Computed values

MgZnSi2O6 (R3) by GGA-PBE => volume 9.2 Å³ per atom
TaWSe4 (P-6m2), In_W center, sublattice concentration 1/4 by PET-OMat-S (machine-learned potential) (remark: doubtful: it includes the strain energy of another functional's geometry) => ΔE_sub 3.07 eV
InAl2P2As(11-20) surface (P3m1), 10.0 Å slab by GGA-PBEsol => electron affinity χ 4.51 eV
TiAgAl2 (P4/mmm), (110) surface, 4.1 Å film by r2SCAN+D3(BJ)-ATM => surface energy 1.60 J/m²